CoAl in Pm-3m, cleavage on the (211) plane, cut between atomic planes 1.15 Å apart, with Co and Al outermost on both sides | r²SCAN (remark: alternating moments, which are left out, would lower it) | decohesion energy without relaxation at a separation of 1.4 Å beyond the equilibrium interplanar spacing 4.278 J m⁻² | decohesion energy without relaxation at a separation of 1.9 Å beyond the equilibrium interplanar spacing 5.110 J m⁻² | decohesion energy without relaxation at a separation of 2.6 Å beyond the equilibrium interplanar spacing 5.671 J m⁻² | decohesion energy without relaxation at a separation of 3.6 Å beyond the equilibrium interplanar spacing 5.950 J m⁻² | rigid separation energy in the large-separation limit 6.038 J m⁻²
hexagonal SnAu in P63/mmc, no. 194, cleavage fracture on (10-10) planes, NiAs prototype, cleavage between planes spaced 1.26 Å, both surfaces ending in Sn | r²SCAN | decohesion energy without relaxation at a separation of 0.15 Å beyond the equilibrium interplanar spacing 0.048 J m⁻² | decohesion energy without relaxation at a separation of 0.3 Å beyond the equilibrium interplanar spacing 0.153 J m⁻² | decohesion energy without relaxation at a separation of 0.45 Å beyond the equilibrium interplanar spacing 0.279 J m⁻² | decohesion energy without relaxation at a separation of 0.6 Å beyond the equilibrium interplanar spacing 0.408 J m⁻² | decohesion energy without relaxation at a separation of 0.8 Å beyond the equilibrium interplanar spacing 0.566 J m⁻² | decohesion energy without relaxation at a separation of 1.05 Å beyond the equilibrium interplanar spacing 0.734 J m⁻²
cubic Rh in Fm-3m, no. 225, (111) cleavage through a layer of substitutional Sn on Rh sites, 1 Sn per 4 primitive in-plane unit cells (planar density 4.0 × 10¹⁴ cm⁻²), electrically neutral cell, fracture plane between layers initially 2.19 Å apart | r²SCAN | decohesion energy without relaxation at a separation of 0.25 Å beyond the equilibrium interplanar spacing 0.389 J m⁻² | decohesion energy without relaxation at a separation of 0.45 Å beyond the equilibrium interplanar spacing 0.962 J m⁻² | decohesion energy without relaxation at a separation of 0.65 Å beyond the equilibrium interplanar spacing 1.548 J m⁻² | decohesion energy without relaxation at a separation of 0.9 Å beyond the equilibrium interplanar spacing 2.184 J m⁻² | decohesion energy without relaxation at a separation of 1.4 Å beyond the equilibrium interplanar spacing 3.056 J m⁻² | decohesion energy without relaxation at a separation of 2.2 Å beyond the equilibrium interplanar spacing 3.673 J m⁻²
cubic BAs in F-43m, no. 216, cleavage fracture on (111) planes, cleavage between adjacent B and As planes spaced 2.07 Å apart | r²SCAN | decohesion energy without relaxation at a separation of 1.05 Å beyond the equilibrium interplanar spacing 2.760 J m⁻² | decohesion energy without relaxation at a separation of 1.4 Å beyond the equilibrium interplanar spacing 3.529 J m⁻² | decohesion energy without relaxation at a separation of 1.9 Å beyond the equilibrium interplanar spacing 4.113 J m⁻² | decohesion energy without relaxation at a separation of 2.6 Å beyond the equilibrium interplanar spacing 4.384 J m⁻² | decohesion energy without relaxation at a separation of 3.6 Å beyond the equilibrium interplanar spacing 4.449 J m⁻²